We ran DFT-HSE06 on P substituting for Sn in In2SnTe (space group I-42d) (1 in 8) (remark: doubtful: it includes the strain energy of another functional's geometry) and found that its substitution energy is 0.18 eV. We ran DFT-r2SCAN on Br substituting for O in HfGeO4 (space group I41/a) (1 in 16) and found that its substitution energy is 7.36 eV.